{"formula": "HfMnNi6", "sg": "P63/mmc", "xc": "DFT-r2SCAN", "volume [Å³ per atom]": 12}
{"formula": "Mg8Ga4TiO16", "sg": "P-1", "xc": "DFT-r2SCAN", "volume [Å³ per atom]": 10}
{"formula": "Sb(BF4)F4", "sg": "P21/c", "xc": "r2SCAN+rVV10", "volume [Å³ per atom]": 14}
{"formula": "Sc8Ti9RhB36", "sg": "R-3m", "xc": "DFT-PBEsol", "volume [Å³ per atom]": 9}
{"formula": "Mg3Ga2O6", "sg": "Pmc21", "xc": "DFT-r2SCAN", "volume [Å³ per atom]": 10}
{"formula": "AgCuMgSnTe4", "sg": "I-4", "xc": "r2SCAN+rVV10", "volume [Å³ per atom]": 31}
{"formula": "Ba3BiNbO8", "sg": "R3m", "case": "spin-restricted", "xc": "r2SCANh", "volume [Å³ per atom]": 18}
{"formula": "BaInP", "sg": "Pnma", "xc": "DFT-r2SCAN", "volume [Å³ per atom]": 30}